Simulation summary

Q: What does DFT-PBE give for SnSiO₄ (#4)?
A: The lattice constant a is 5.323 Å, the lattice constant b is 8.976 Å, the lattice constant c is 5.400 Å, the density is 3.118 g/cm³, the mean distance to the nearest neighbour is 1.684 Å and the β of the conventional cell is 119.5 °.

Q: What does DFT-PBE give for In₂GaAlAs₄ (#8)?
A: The lattice constant a is 13.96 Å, the lattice constant b is 4.208 Å, the lattice constant c is 7.312 Å, the density is 4.914 g/cm³, the mean distance to the nearest neighbour is 2.533 Å and the β of the conventional cell is 99.89 °.

Task: estimate the DFT-PBE result for Sn₇Si (#215).
Answer: lattice constant a 6.509 Å

Q: What does DFT-PBE give for Sn substituting for Al (site 2 of 4) in GaAl2P3 (P1) (1 in 8)?
A: The lattice constant a is 3.937 Å, the lattice constant b is 6.412 Å, the lattice constant c is 10.34 Å, the mean distance from the doped site to its 4 nearest neighbours is 2.575 Å and the change in volume per atom is 2.411 %.